First-principles data

Formula; Space group; Method; Plasma frequency [eV]; Fermi velocity vF (rms) [×10⁵ m/s]; ρ0λ product [×10⁻¹⁶ Ω m²]; Lowest plasma frequency ωp [eV]; Maximum plasma frequency [eV]; Resistivity scaling figure of merit ρλ for the best axis [×10⁻¹⁶ Ω m²]
Fe₂Al₅; #194; r2SCAN; 0.45; 1.41; 377; 0.44; 0.46; 377
Sc₂AsSe; #123; r2SCAN; 4.63; 6.64; 15.5; 4.57; 4.75; 15.3
LaMgCu; #189; r2SCAN; 3.20; 3.20; 16.6; 2.94; 3.66; 13.4
Y₃SnN₂; #194; r2SCAN; 3.64; 6.87; 26.1; 1.86; 4.26; 19.2
Pd₄Pt₅Sn₄; #87; r2SCAN; 3.73; 4.79; 18.1; 3.59; 3.99; 15.1
SrRh2GeSi; P4/nmm; r2SCAN; 3.72; 4.63; 17.9; 1.84; 4.37; 13.1
Rh₄SnAs₃; #44; r2SCAN; 3.14; 4.13; 23.2; 2.88; 3.50; 19.0
MgNbIr₂; #123; r2SCAN; 6.53; 6.16; 7.96; 6.04; 7.41; 6.92